Sr3SnSe (Pm-3m) by HSE06 -> volume 39 Å³ per atom
C$_2$H$_7$N$_3$O$_2$ (P$\bar{1}$), -1.2% biaxial strain in the (010) plane by rVV10 -> energy relative to the unstrained cell 0.247 meV/atom, mean in-plane stress, positive in tension -0.455 GPa
Sc4RhNi2Zn (R-3m) by PBEsol -> lowest optical phonon at the zone centre (negative if imaginary) 93.07 cm⁻¹
ScPtCuZn (F$\bar{4}$3m) by PET-OMat-S (machine-learned potential) -> shear modulus (Hill average) 16.53 GPa, Young's modulus (Hill average) 47.48 GPa, elastic constant C11 128.5 GPa, elastic constant C12 120.4 GPa, elastic constant C44 37.84 GPa, Poisson's ratio (Hill average) 0.436
Mg$_2$CoCu$_3$O$_6$ (Pm), spins up-up-down by PBEsol (remark: doubtful) -> energy relative to the parallel start 20.05 meV per Co atom
CsNa$_2$NbO$_4$ (I$\bar{4}$2m) by PBEsol -> shear modulus (Hill average) 18.58 GPa, Young's modulus (Hill average) 48.37 GPa, elastic constant C11 83.63 GPa, elastic constant C12 30.76 GPa, elastic constant C13 25.13 GPa
Cs3SbO4 (Imm2) by PBEsol (remark: doubtful) -> hole mass (harmonic mean over directions) 3.556 m_e
MgC2 (P42/mnm), +1.5% biaxial strain in the (110) plane by HSE06 -> calculated smallest direct gap 4.105 eV, energy relative to the unstrained cell 3.267 meV/atom, mean in-plane stress, positive in tension 2.761 GPa
15R-SiC, +2.25% shear strain between [11-20] and [1-100] by r²SCAN+D4 -> electron effective mass 0.35 electron masses; vs expt.: unstrained SiC (15R, R3m): electron mass = 1 m_e
Mo$_4$Co$_2$NiAg (Pmm2), on the lattice of Mo4Co2CuNi by r²SCAN+rVV10 -> density of states within about 0.4 eV of the Fermi level 0.771 states/eV per atom
TiS$_2$ (P6$_3$/mmc) by RPA@r²SCAN -> energy relative to the octahedral (1T) structure 162.1 meV/atom
Sn3Zn2CdSe3Te3 (P31m) by r2SCAN -> density 5.637 g/cm³, mean distance to the nearest neighbour 2.638 Å, lattice constant a 7.560 Å, lattice constant c 7.255 Å, mean distance from the Sn site to its 4 nearest neighbours 2.982 Å